Calculated properties

* WTe2F in R-3m: PET-OMat-S (machine-learned potential) elastic constant C11 84.86 GPa, elastic constant C12 27.19 GPa, elastic constant C13 63.08 GPa, elastic constant C33 254.5 GPa, elastic constant C44 -15.46 GPa
* CaZrO3 in R-3c: rigid-ion Morse (force field) elastic constant C11 336.4 GPa, elastic constant C12 156.0 GPa, elastic constant C13 123.4 GPa, elastic constant C33 234.6 GPa, elastic constant C44 -185.9 GPa
* Ti3Ru2In3 in P-62m: SevenNet-0 (machine-learned potential) elastic constant C11 114.6 GPa, elastic constant C12 114.2 GPa, elastic constant C13 88.65 GPa, elastic constant C33 131.2 GPa, elastic constant C44 23.17 GPa
* Cr3Ir4 in I4/mmm: PET-OMat-S (machine-learned potential) elastic constant C11 542.8 GPa, elastic constant C12 82.21 GPa, elastic constant C13 203.4 GPa, elastic constant C33 407.9 GPa, elastic constant C44 -124.1 GPa
* GaB4Sb3P2 in R3m: PET-OMat-S (machine-learned potential) elastic constant C11 169.7 GPa, elastic constant C12 50.36 GPa, elastic constant C13 23.87 GPa, elastic constant C33 63.50 GPa, elastic constant C44 -3.15 GPa
* TaMoCo in P3m1: EAM (force field) elastic constant C11 212.3 GPa, elastic constant C12 115.9 GPa, elastic constant C13 76.50 GPa, elastic constant C33 246.7 GPa, elastic constant C44 -9.74 GPa
* aurous cyanide in R3m: MACE-MPA-0+D3(BJ) (machine-learned potential) elastic constant C11 10.59 GPa, elastic constant C12 13.85 GPa, elastic constant C13 9.11 GPa, elastic constant C33 551.4 GPa, elastic constant C44 -4.64 GPa
* Zr8CuNiGa2 in P422: r2SCAN (remark: doubtful: the cell is unstable against strain in DFT) elastic constant C11 158.4 GPa, elastic constant C12 108.0 GPa, elastic constant C13 88.38 GPa, elastic constant C33 140.6 GPa, elastic constant C44 33.47 GPa